An O atom (bonded to 3 In and 1 Ga; 3.99 Å from the defect) at interstitial H (charge -1; as a hydroxyl; nearest metals In at 2.6 Å, In at 2.8 Å, In at 2.8 Å, In at 2.8 Å and Ga at 2.8 Å) in amorphous indium-gallium oxide (2:1 In:Ga) was studied in DFT (r2SCAN) (remark: not checked against measurements; a learned potential made the glass; metals trap two of the electrons, and in HSE06 such forms are almost never as stable as charge +1; includes a lasting rearrangement of the glass; without the cell's charged background, about 0.2 eV higher per unit of positive charge; with the core hole its sign may differ), where its initial-state chemical shift of the O 1s binding energy from its mean in the defect-free film equals 0.71 eV and its change in the atom's initial-state O 1s binding energy on introducing the defect equals 0.23 eV.
Within LC-ωPBE-D3(BJ)/SMD//B3LYP-D4, the splitting of the silicon model compound SiH(SiH3)2-SiH3 at the Si-Si bond by HF in water (plus 2 explicit H2O, etchant conc. 1 M, proceeding associatively on a path other than the lowest found) (remark: this method missed its lab check) is found to have a ΔG‡(25 °C, largest rise from reactants or any earlier minimum) of 150.6 kJ/mol.
the wet-etch step in which aqueous HF2⁻ breaks the Si-Ge bond of the SiGe cluster model SiF3-Ge(SiH3)3 (plus 3 explicit H2O, etchant conc. 1 M, proceeding associatively) was studied in ωB97M-V/C-PCM//B3LYP-D4 (remark: this method missed its lab check), where its G_rel of the product complex (25 °C, reference: infinitely separated reactants) equals -120.7 kJ/mol.
Within r²SCAN+rVV10 with HSE06 band edges, interstitial Co in 2H-MoTe2 (P63/mmc) (remark: a lower state may be missing) is found to have a maximum stable charge state, q_max of 1 e and a q_min (lowest stable charge state) of -1 e.
Ta at the coincidence interface of Ir(111) with N-terminated TiN(111) (one solute atom per 1.02 nm², matched at 16:13 surface cells, rotated by 13.9°, TiN strained by 0.8% and 0.8%) was studied in DFT-PBEsol (remark: the same calculation in r2SCAN missed its lab check; an idealized interface, with no sites tried inside the TiN), where its ΔW_sep per solute atom (Rice-Wang), solute on the Ir fracture surface, negative for embrittlement equals 0.62 eV.
Within ωB97M-V//r²SCAN+rVV10, the reaction Y(acac)2* + F* + Sn(acac)2(g) → Y(acac)3* + SnF(acac)(g) at the added Y atom (originally bonded to 6 F) on YF3(010) with one added YF3 unit (lateral cell area of 1.66 nm²) (remark: not checked against measurements) is found to have an energy of reaction for ligand uptake of -0.16 eV.
Within optB88-vdW//rev-vdW-DF2, Al(CH3)2* on Al-terminated θ-CuAl2(001) with 2.2 hfac/nm² (1.83 nm² cell, hfac: hexafluoroacetylacetonate) (remark: the same calculation in rev-vdW-DF2 missed its lab check on clean surfaces; the layer rearranges into a lower form than its reference; the layer has a lower arrangement that the search missed; the search may have missed a lower arrangement of the layer) is found to have a formation energy referenced to solid Al and gas-phase CH4 and H2 of 0.52 eV.
Within r²SCAN ΔSCF on r²SCAN+rVV10 geometries, a C atom (in C8H20N3W; bonded to N and 3 C; one of 2 alike) of the adsorbed product of the step N-W(NtBu)2(NMe2)* + NH3 → N-W(NtBu)2(NH2)* + HNMe2 (earlier: W(NtBu)2(NMe2)2 binds at N-H and loses NMe2 as HNMe2) on β-Si3N4(0001) (6.0 NH2/nm², 6.0 NH/nm²) (θ = 0.67 nm⁻²) (remark: not checked against measurements; the product may have lower forms) is found to have a core-level C 1s binding-energy shift (relative to C bonded to N and 3 C in gaseous W(NtBu)2(NMe2)2) of -0.84 eV, an initial-state part of the C 1s shift (relative to C bonded to N and 3 C in gaseous W(NtBu)2(NMe2)2) of -0.14 eV and a final-state (screening) part of the C 1s shift (relative to C bonded to N and 3 C in gaseous W(NtBu)2(NMe2)2) of -0.70 eV.
Within r²SCAN+rVV10, perovskite BaTiO3 with 1 Sr for Ba and 1 Hf for Ti in 8 formula units (one quasi-random cell, stress-free, space group R3m) (remark: not checked against measurements) is found to have a mean distance between barium and its coordinating neighbours of 2.842 angstrom, a shortest Ba bond length of 2.752 angstrom, a Ba effective coordination number of 11.9, a maximum Ba displacement from the ideal position of 0.10 angstrom, a mean distance between strontium and its coordinating neighbours of 2.791 angstrom and a shortest Sr bond length of 2.676 angstrom.
Within DFT (LDA), layered hexagonal (held flat) ZnO with Li on 4.17% of the cation sites and Y on 4.17% of the cation sites (stress-free, one quasi-random Zn44Li2Y2O48 cell) (remark: not checked against measurements) is found to have an a-axis lattice constant of 3.390 angstrom and a c of 4.438 angstrom.
the reaction Rh(MeCp)(chd)* → Rh(chd)* + (MeCp)* on Rh(211) precovered with 7.9 O per nm² (1.78 nm² cell, chd: 1,3-cyclohexadiene) was studied in RPBE//rev-vdW-DF2 (remark: the layer rearranges into a higher form than its reference, and a lower one may exist), where its transition-state energy referenced to the vapour-phase reactant equals 1.99 eV.
Within r²SCAN+rVV10//rev-vdW-DF2, the reaction cyclo[CH2CH2CH2CHCHCH]* → chd* + H* on Mo/Si-terminated tetragonal MoSi2(110) (chd: 1,3-cyclohexadiene) (remark: the same calculation in rev-vdW-DF2 missed its lab check) is found to have an E_TS − E_IS, with the adsorbed reactant as initial state of 0.42 eV.
Within ωB97M-V/SMD//B3LYP-D4, the second transition state in the aqueous cleavage of the Si-Si bond of SiH3-SiH3 (a cluster model of silicon) by NH2O⁻ (3 further explicit waters, etchant at 1 mol/L, associative path; at this point: Si-O forms and Si-Si breaks) (remark: the vibrations don't confirm a saddle) is found to have a Si-Si Wiberg bond order (bond to the leaving group) of 0.06, a net atomic charge of the silicon centre from intrinsic atomic orbitals of 0.98 e and an IAO charge q(Si) of the leaving atom of -0.28 e.
COH* → CO* + H* on Al/Cu-terminated η2-CuAl(001) (axes b < c < a) was studied in r²SCAN+rVV10//rev-vdW-DF2 (remark: the same calculation in rev-vdW-DF2 missed its lab check), where its E_TS − E_IS, with the adsorbed reactant as initial state equals 0.88 eV.
the aqueous cleavage of the Si-C bond of Si(CH3)(OH)2-CH3 (a cluster model of a low-k organosilicate) by HF (3 further explicit waters, etchant at 1 mol/L, an alternative to the lowest path found, dissociative path) was studied in r²SCAN-D4/SMD//B3LYP-D4 (remark: this method missed its lab check; rough, as a constrained structure stands in for a saddle), where its ΔG‡(25 °C, largest rise from reactants or any earlier minimum) equals 146.4 kJ/mol.
Within r²SCAN molecular dynamics, the recoil ejection of H from the surface of HF-modified H-Si(111) (originally one H on each top Si, 5.2 HF/nm² added) (1.15 nm² slab at 0 K, H launched along the outward normal from 1.44 Å below the top atom, 1 bond to substrate Si) (remark: this method missed its lab check on differences between elements' cohesive energies; from the kinematics of one elastic head-on hit from behind, so not a sputtering threshold) is found to have a He ion energy at which the maximum energy transfer equals the threshold recoil energy of 6.32 eV, a Ne ion energy at which the maximum energy transfer equals the threshold recoil energy of 22.4 eV, an Ar ion energy at which the maximum energy transfer equals the threshold recoil energy of 42.3 eV, a Kr ion energy at which the maximum energy transfer equals the threshold recoil energy of 86.4 eV, a Xe ion energy at which the maximum energy transfer equals the threshold recoil energy of 134 eV and a lowest primary electron energy able to impart the threshold recoil of 1.86 keV.
A Ga atom (bonded to 5 O; 3.89 Å from the defect) at an O vacancy (charge 0; the missing O was bonded to 2 In and 1 Zn; nearest metals In at 1.9 Å, Zn at 2.3 Å, Zn at 2.6 Å, In at 2.7 Å and Zn at 3.2 Å) in amorphous In-Ga-Zn oxide (In:Ga:Zn = 2:1:2) was studied in LAK on r²SCAN geometries (remark: such values missed their lab check; a learned potential made the glass; it may ionize in a larger cell), where its ⁷¹Ga NMR quadrupolar coupling parameter C_Q equals -18.5 MHz.
the silicon nitride wet-etch step in which water, aided by NH3, cleaves the Si-N bond of the model cluster Si(NH2)2(OH)-N(SiH3)2 in aqueous solution (plus 3 explicit H2O, etchant conc. 1 M, proceeding associatively) was studied in ωB97M-V/SMD//B3LYP-D4 (remark: this method missed its lab check; probably overstates the barrier, as another protonated group would leave first; ωB97M-V's Si-N barriers are far below those from measured etch rates), where its Gibbs free energy of activation ΔG‡ at 25 °C for the greatest climb from the reactants or any previously reached minimum (whether or not on the path) equals 87.0 kJ/mol, its per-bond log10 TST rate (rate in s⁻¹) for 1 M etchant at T = 25 °C equals -2.4 and its dilute-limit log k at 25 °C (k = second-order Eyring rate constant per bond in M⁻¹ s⁻¹) equals -0.5.
Undissociated screw dislocation with interstitial Cl at its core, in cubic Ge (Fd-3m) (Burgers vector 1/2⟨110⟩, line along ⟨110⟩, core structure: glide set, reconstructed with a double period, one defect per 16.1 Å of line) was studied in DFT (r2SCAN) (remark: this method missed its lab check in Si; the clean core has a lower form, which was corrected for), where its defect–dislocation interaction energy, attraction counted as positive, Fermi energy 0.05 eV above the valence band edge equals 2.50 eV and its defect–dislocation interaction energy, attraction counted as positive, Fermi energy 0.15 eV above the valence band edge equals 2.50 eV.
Within hybrid DFT (HSE06), an N vacancy near the interface of SiO2 on Si3N4 (model 2) (a-Si3N4 side, 1.2 Å from interface 2, site with 3 Si nearest neighbors) (remark: one site in one model; a metastable level; this method missed its lab check; includes rebonding) is found to have an unrelaxed trap level (0 → -1, initial-state geometry) above the valence band top of amorphous Si3N4 of 4.03 eV, a structural relaxation energy after vertical charging, q = 0 to q = -1 of 2.66 eV, an unrelaxed trap level (-1 → 0, initial-state geometry) above the valence band top of amorphous Si3N4 of -0.13 eV, a structural relaxation energy after vertical charging, q = -1 to q = 0 of 1.51 eV and a ΔQ (0/-1) of 8.8 amu^½ Å.
Within harmonic transition-state theory on r²SCAN+rVV10//rev-vdW-DF2, the surface step Co(CH2CHCH2)(CO)3(ads) → Co(CH2CHCH2)(CO)2(ads) + CO(ads) on Co/Si-terminated CoSi(100) with a preadsorbed N(CH3)2 coverage of 2.6 nm⁻² (simulation cell of 1.56 nm² in the surface plane) (remark: the same calculation in rev-vdW-DF2 missed its lab check on clean surfaces' barriers; the slab's lower magnetic state isn't used; may be too fast, as any rise to the separated fragments isn't counted) is found to have a log10 γ (reaction probability per gas-phase collision with the surface, no blocking by the layer, 300 °C) of 0.0.
Within LC-ωPBE-D3(BJ)/SMD//B3LYP-D4, the breaking of the Ti-O bond in a cluster model of TiO2, Ti(OH)F2-OTi(OH)3, on reaction with HCl in the aqueous phase (pathway with the new ligand coordinating to the metal first, 3 additional explicit waters, preformed etchant complex at 1 mol/L) (remark: this method missed its lab check; includes the metal's uptake of water; the metal may hold too few waters; forms with a further bridge, which can be much lower, were left out) is found to have a Gibbs free energy of the reactant complex relative to the separated reactants at 25 °C of -36.5 kJ/mol, a relative Gibbs energy ΔG of the intermediate (bond uncleaved, incoming non-water group bound to the metal, 25 °C, separated reactants as zero) of -19.3 kJ/mol, a Gibbs free energy change ΔG on going from the separated reactants to the second TS (Ti–O scission) at 25 °C of 6.2 kJ/mol and a G_rel of the product complex (25 °C, reference: infinitely separated reactants) of -21.2 kJ/mol.
the elementary step Hf(CH3)2* → Hf(CH3)* + CH3* on HfN(100) with mixed Hf/N termination was studied in rev-vdW-DF2 (remark: this method puts whole depositions too far uphill), where its reaction energy at infinite separation of the adsorbed species equals 0.91 eV.
The reaction 1/2 H2(g) → H(surface) on NbN(100) surface carrying 7.7 adsorbed hydrogen atoms per nm², with no adsorbates beforehand (lateral cell area of 0.78 nm²) was studied in rev-vdW-DF2//r²SCAN+rVV10 (remark: not checked against measurements; a rebuilt layer, which a real surface needn't reach), where its ΔE_r averaged over coverage from 0 to this value equals -0.04 eV and its mean reaction energy between 5.2 nm⁻² and this coverage equals -0.13 eV.
the gas-phase dissociative electron attachment e⁻ + Co(EtCp)F → Co(EtCp) + F⁻ was studied in PBE0-D3(BJ)//ωB97X-D3(BJ) (remark: not checked against measurements), where its thermodynamic threshold (T = 0 K) equals 2.13 eV.
the GaAs(110) surface carrying 17.7 adsorbed bromine atoms per nm², with no adsorbates beforehand (lateral cell area of 1.35 nm²) was studied in r²SCAN+rVV10 (remark: a lower structure may exist; a rebuilt layer, which a real surface needn't reach), where its Q_Bader (mean, before modification) of surface Ga that ends up bonded to 1 added Br equals 0.73 e, its mean net atomic charge (Bader) after modification, surface Ga with 1 added Br neighbors equals 0.79 e, its mean d(Ga–As) of intact back bonds, pre-modification, surface Ga receiving 1 added Br equals 2.458 angstrom and its mean Ga–As back-bond length after modification, intact back bonds of surface Ga bonded to 1 added Br equals 2.432 angstrom.
Within DD-PBE0 on HSE06 geometries, Ga on Zr's site in monoclinic ZrO2 (P21/c) (charge +1, spin 1, about C1 symmetry, nucleus: O with 1 Ga at 1.89 Å and 2 Zr at 2.14 to 2.15 Å, 2.62 Å from the atom with the most spin) (remark: a lower, rearranged state exists) is found to have an isotropic hyperfine interaction with the oxygen-17 nucleus of -6.60 MHz, a ¹⁷O dipolar hyperfine coupling T (A∥ = a_iso + 2T) of 3.77 MHz, a nuclear quadrupole coupling constant of ¹⁷O of -3.45 MHz and a N↑ − N↓ in the atom's Voronoi cell of 0.082 electrons.
the product adduct in the gas-phase ligand-exchange reaction of Mo(CH3)3Cl2 with Al(CH3)3 to give Mo(CH3)4Cl and Al(CH3)2Cl (doublet state) was studied in ωB97M-V//ωB97X-D3(BJ) (remark: not checked against measurements), where its H(298 K) − ΣH(free reactants, 298 K) equals -102.1 kJ/mol.
the aqueous conversion of [Fe(C2H8N2)(OH)(H2O)3]⁺ (distorted octahedral, quintet, ligand bound by 2 amine N) to [Fe(C2H8N2)(OH)(H2O)2]⁺ (trigonal bipyramidal, quintet, ligand bound by 2 amine N) (balanced by liquid water; ligand, in any protonation state: ethylenediamine) was studied in LC-ωPBE-D3(BJ)/SMD//B3LYP-D4 with no outer waters (remark: not checked against measurements), where its ΔG⦵ at 25 °C equals -11.1 kJ/mol.
Within r²SCAN+rVV10, the ligand transfer O* + TiF4 → O-TiF3* + F*, which hands F to a top Al atom (originally bonded to 3 O) on clean a-Al2O3 (lateral cell area of 1.11 nm²) (remark: not checked against measurements; a higher saddle may lie on the way; includes a rearrangement of the surface; one patch of a glass that a learned potential made) is found to have a reverse barrier of 0.54 eV.
The reaction Si2H6(g) → SiH3* + SiH3* (dissociative adsorption; SiH3 goes to the Al atom and SiH3 to the As atom) at two bonded surface atoms (bare Al and bare As) on clean AlAs(110) (1.36 nm² cell) was studied in r²SCAN+rVV10, where its ΔZPE‡ relative to the adsorbed pre-reaction complex equals -0.04 eV, its zero-point vibrational energy (ZPVE) correction to the transition state energy with respect to the isolated reactants equals -0.01 eV, its vibrational zero-point contribution to the adsorption energy ΔE_ads in the pre-reaction complex equals 0.04 eV and its zero-point correction to the reaction energy from the separated reactants to the product equals 0.02 eV.
heavily doped BAs (F-43m) with 1.56% substitution of As by Si ([Si] = 5.7×10²⁰ cm⁻³) (neutral dopants arranged periodically, fixed undoped r2SCAN cell, without spin-orbit interaction) was studied in LAK on r²SCAN geometries (remark: not checked against measurements), where its distance of E_F below the VB edge (undoped host, equal number of holes, jellium countercharge) equals 0.249 eV.